Simulation summary

| crystal | case | functional | QTAIM net charge on the adsorbate's original atoms [e] | adsorbate-induced work function change [eV] |
|---|---|---|---|---|
| O3 on unpassivated, bare Nb(110) | coverage 0.81 per nm², reacted: split into 3 × O (on Nb), 2 O-O bonds opened | r2SCAN+rVV10 | -3.73 | -0.17 |